monoclinic ordered Sn₀.₂Ge₀.₈S₀.₂Te₀.₄Se₀.₄ in #6
functional: HSE06
remark: doubtful: it includes the strain energy of another functional's geometry
mixing energy relative to SnGe₄SSe₄ and SnGe₄STe₄ in the R3m structure: 10.76 meV/atom